DFT results

- MnFeF4 (P2/m, no. 10): r2SCAN+U mean atomic volume 12.8 Å³/atom
- lithium chloride (LiCl) (Pa-3, no. 205): r2SCAN0 magnetization M 0.00 μB/atom